ωB97M-V//ωB97X-D3(BJ) run on gas-phase dissociative electron attachment e⁻ + AlH(OEt) → AlH⁻ + OEt (remark: not checked against measurements; a structure keeps a stray imaginary mode) finished: thermochemical threshold at 0 K = 3.16 eV